Within HSE06@PBE, rock-salt NaCl (Fm-3m) is found to have a calculated energy gap of 6.51 eV. Measurements on it find a band gap of 8.81 eV.

Within DFT-PBEsol, ordered W<sub>0.75</sub>Mo<sub>0.25</sub> (Pm-3m, #221) is found to have a calculated energy gap of 0.00 eV.